compound; space group; case; method; remark; result; measured
Heusler ZrPd2Al; Fm-3m; +1% biaxial strain in the (001) plane; GGA-PBEsol; without LO-TO splitting; highest Γ-point phonon frequency 252 1/cm; -
SrCaAuAs; F-43m; -; HSE; -; atomic volume 25.9 Å^3/atom; -
Al2Te3; Cc; -; PBEsol+D3; -; calculated direct band gap 1.555 eV; Al2Te3 (hexagonal, P63mc): band gap = 2.2 eV
Be5CdTe6; P31m; -; PET-OMAD-S (machine-learned potential); -; atomic volume 23.8 Å^3/atom; -
HgZn4Se4Te; Imm2; -; TM; doubtful: it includes the strain energy of another functional's geometry; ΔHf -0.45 eV atom⁻¹; -
IrAu3; Pm-3m; -; GGA-PBEsol; without LO-TO splitting; highest Γ-point phonon frequency 169 1/cm; -
Bi2InTe4Cl; C2/m; -; r²SCAN; -; "G_VRH 12.12 GPa; E_Hill 31.08 GPa; frequency of the highest optical mode at Γ in the computed cell 172.6 1/cm; ν_VRH 0.282; speed of sound (longitudinal, polycrystalline) 2.465 km/s; aggregate shear-wave velocity VS 1.358 km/s"; -
HgZn4Se3Te2; Imm2; -; LDA; -; atomic volume 25.1 Å^3/atom; -